| Compound | Space group | Theory | Remark | Result |
|---|---|---|---|---|
| CdZn4S3Te2 | R3m | PBEsol | without LO-TO splitting | maximum zone-center phonon frequency (no LO-TO splitting) 329 1/cm |
| SrMg2Ag3 | P6/mmm | MACE-MPA-0 (machine-learned potential) | - | minimum optical phonon frequency ω_min at the Γ point (imaginary modes negative) -34.48 1/cm |
| tetragonal AlMnSi | P4/nmm | LDA | - | density of states within about 0.4 eV of the Fermi energy 0.623 states/eV per atom; spin polarization around the Fermi energy -39.65 %; maximum local spin moment 1.666 Bohr magnetons |
| monoclinic ZnPbSe2 | Cm | HSE06 | without LO-TO splitting | maximum zone-center phonon frequency (no LO-TO splitting) 218 1/cm |